Computed values

formula & space group & system & theory & result \\
\hline
scandium rhodium selenide (Sc₇Rh₂Se₂) & Imm2 & - & the RPA on the bulk modulus (on r²SCAN's orbitals) & bulk modulus in the random-phase approximation 91.2 GPa \\
molybdenum manganese boride (MoMn₂B₄) & Immm & (110) facet & DFT-r2SCAN & surface energy per unit area 2.15 J/m^2 \\